H_i defect in amorphous In-Zn oxide, cation ratio In:Zn = 1:2, 6-site average, 2 In and 1 Zn neighboring the hydroxyl O, EF = EC, ½H2 reference by DFT-HSE06 (remark: a learned potential made the glass; not checked against measurements) -> formation energy (charge +1) -0.94 eV
(benzene)(1,3-cyclohexadiene)ruthenium adsorbed on Co(0001), with a full layer of H in fcc hollows, adsorbed without dissociation, 1.19/nm² by rev-vdW-DF2 (remark: not checked against measurements) -> adsorption energy (negative if bound) -0.61 eV
Hf on Ta's site in amorphous TaN, mean over sites by PBEsol on r2SCAN geometries (remark: not checked against measurements; a learned potential made the glass; some hops don't start from their lowest state; sites were chosen for an easy hop of the host's atom) -> binding energy to a neighbouring Ta vacancy (positive if they attract) 0.14 eV, barrier to hop into a neighbouring Ta vacancy 1.08 eV, activation energy of the vacancy hop relative to Ta's own (barrier difference less binding) -0.68 eV
SiH3I adsorbed on Si-terminated MnP-type RhSi(011) (axes b < a < c) by RPBE//rev-vdW-DF2 (remark: the same calculation in rev-vdW-DF2 missed its lab check; a pose with a barely broken bond is lower; some starts fell apart, so it may be short-lived) -> adsorption energy (negative if bound) -0.06 eV, formation energy (against SiH4(g), HI(g) and H2(g)) -0.67 eV